{"formula": "monoclinic AgCu₄ZnO₈", "sg": "#12", "xc": "DFT-r2SCAN", "formation energy [eV per atom]": -0.59}